Simulation summary

Crystal; Symmetry; System; Theory; Result
PtSiS; Pca21; -; HSE; calculated bandgap 1.88 eV
tetragonal La2Ni4GeSb3; P-4m2; (1 0 2) facet, spin polarisation off; r²SCAN; surface energy σ 1.06 J m⁻²
hexagonal Zr5Sb3; P63/mcm; (10-12) facet; r²SCAN; surface energy σ 1.15 J m⁻²
tetragonal Y4ZnSe3; I4/mmm; (1 0 0) facet; r²SCAN; surface energy σ 0.69 J m⁻²
orthorhombic Na2PtSe2; Cmc21; (0 1 0) facet; r²SCAN+rVV10; surface energy σ 0.63 J m⁻²
orthorhombic Sc3PN; Pnma; (1 1 1) facet; r²SCAN; surface energy σ 1.52 J m⁻²
monoclinic LiSr2Fe2N3; C2/c; (1 3 1) facet; r²SCAN; surface energy σ 1.18 J m⁻²
SnNb(PO4)3; R3c; -; r²SCANh; magnetic moment 0.00 μB/atom